When Bi2Rb in Fd-3m, no. 227 is calculated with DFT (PBEsol) (remark: doubtful: the k-mesh, or the interpolation on it, may be too coarse), the density of states N(E) averaged over approximately E_F ± 0.4 eV is 0.349 states/eV per atom. We ran HSE06 hybrid DFT on Ni5Pt2(100) in C2/m, no. 12 (film 11.9 angstroms in thickness) and found that its density of states N(E) averaged over approximately E_F ± 0.2 eV is 0.218 states/eV per atom, its spin polarisation of the electronic states near the Fermi level is 5.79 % and its max. atomic spin moment m_s is 1.265 μ_B. When Ir substituting for Co in CoGaGe in Pnma (1 in 8) is calculated with DFT (PBEsol), the density of states N(E) averaged over approximately E_F ± 0.4 eV is 0.553 states/eV per atom. We ran r2SCAN meta-GGA on a neutral aluminum-on-magnesium antisite (site 2 of 7) in AlMg14Sn in Amm2, no. 38 (32-site supercell) and found that its average outward displacement of the defect's nearest neighbors is -0.031 angstrom and its max. displacement of host atoms is 0.046 angstrom. We ran DFT (PBEsol) on a neutral Zr vacancy (site 1 of 2) in Zr3WN6 in Cmc21 (40-atom cell) (remark: doubtful) and found that its total magnetization of the cell is 0.329 μ_B and its max. atomic spin moment m_s is 0.077 μ_B. We ran SevenNet-0 (machine-learned potential) on AgAl2CoCu in Cmcm, no. 63 and found that its ΔH_f is 0.12 eV atom⁻¹. We ran HSE06 hybrid DFT on Br6K2Os(001) in C2/m, no. 12 (film 5.9 angstroms in thickness) and found that its magnetic moment per atom is 0.22 μ_B/atom. When Cd3MgSSeTe4Zn2 in Cm, no. 8 is calculated with r2SCAN meta-GGA, the volume per atom is 29.7 Å³ per atom. We ran r2SCAN meta-GGA on a neutral vacancy on the arsenic sublattice (site 2 of 3) in As3In8P5 in P3m1, no. 156 (48-site supercell) (remark: doubtful) and found that its total magnetization of the cell is 0.333 μ_B and its max. atomic spin moment m_s is 0.034 μ_B. We ran r2SCAN meta-GGA on a substitutional lithium impurity at the palladium site (next to 8 Pd and 4 Pt) in Pd3Pt2 in I4/mmm, no. 139 (on 1 of 15 sublattice sites) and found that its substitution energy E_sub is -1.25 eV. We ran r2SCAN+SOC on Nb6PtV(100) in I4/mmm, no. 139 (film 6.8 angstroms in thickness) and found that its computed band gap is 0.00 eV. We ran HISS on BiTaTi2(110) in P4/mmm, no. 123 (film 4.9 angstroms in thickness) and found that its electron work function is 4.19 eV. We ran SCAN+rVV10 on Hg substituting for In (next to 3 N and 1 P) in In3Al3NP5 in P3m1 (16.7% Hg) and found that its computed HOMO-LUMO energy gap ΔE_HL is 0.000 eV. We ran HSE06 hybrid DFT on a neutral Ti vacancy (site 3 of 3) in Ti5Pt3Ni2Ge5 in C2 (30-atom cell) and found that its computed maximum bandgap in the neighbourhood of the Fermi energy is 0.311 eV and its computed HOMO-LUMO energy gap ΔE_HL is 0.121 eV. We ran DFT (PBEsol) on a neutral vacancy on the zinc sublattice in Al3Y2Zn in Fmmm, no. 69 (36-site supercell) and found that its density of states N(E) averaged over approximately E_F ± 0.4 eV is 0.541 states/eV per atom. When HgNV6Zn in I4/mmm, no. 139 is calculated with SevenNet-0 (machine-learned potential), the G_VRH is 41.58 GPa, the modulus of elasticity (Hill average) is 115.0 GPa, the highest zone-center phonon frequency of the computed cell is 512.2 1/cm, the mixing energy relative to V6Zn2N and V6Hg2N in the P4/mmm structure is -7.829 meV per atom, the ν_H is 0.384 and the v_L (polycrystal) is 5.221 km s⁻¹. When a substitutional silicon impurity at the phosphorus site (4-fold site) in P3RbZn4 in R-3m, no. 166 (on 1 of 12 sublattice sites) is calculated with TASK (remark: doubtful: the moment doesn't fit the electron count, so bands are partly filled on this k-mesh), the total magnetization of the cell is 0.560 μ_B and the max. atomic spin moment m_s is 0.090 μ_B. We ran HSE06 hybrid DFT on a substitutional aluminum impurity at the zinc site in KLiO2Zn in C2/m, no. 12 (on 1 of 6 sublattice sites) (remark: doubtful: it includes the strain energy of another functional's geometry) and found that its substitution energy E_sub is -1.88 eV. When rocksalt NNp(001) (film 4.8 angstroms in thickness) is calculated with HSE06 hybrid DFT (remark: doubtful: the cells may be in different spin or electronic states, so their differences needn't come from the stated change), the density of states N(E) averaged over approximately E_F ± 0.2 eV is 0.266 states/eV per atom, the spin polarisation of the electronic states near the Fermi level is 82.35 % and the max. atomic spin moment m_s is 3.022 μ_B. We ran HSE12s on a substitutional cadmium impurity at the aluminum site (site 2 of 3) in Al4MnPt3Y2 in C222, no. 21 (on 1 of 12 sublattice sites) and found that its density of states N(E) averaged over approximately E_F ± 0.4 eV is 0.490 states/eV per atom, its spin polarisation of the electronic states near the Fermi level is -3.28 %, its total magnetization of the cell is 11.85 μ_B and its max. atomic spin moment m_s is 4.348 μ_B. We ran r2SCAN meta-GGA on Ga2SY2 in C2/m, no. 12 and found that its computed band gap is 0.00 eV. When SrNb2O6 in C2/m is calculated with DFT (PBEsol), the Debye temperature Θ_D from the average sound velocity is 427.0 K. We ran r2SCAN meta-GGA on HfScZn2(110) in Fm-3m, no. 225 (film 6.9 angstroms in thickness) and found that its average nearest-neighbor distance is 2.823 angstrom, its distance between the top and bottom atomic planes of the slab is 4.895 angstrom and its shortest interatomic distance is 2.804 angstrom. We ran HSE06 hybrid DFT on a neutral zinc-on-iridium antisite in IrNi2Sc4Zn in R-3m, no. 166 (32-atom supercell, referenced to the pure elements) (remark: doubtful: it includes the strain energy of another functional's geometry) and found that its E_form is 2.16 eV.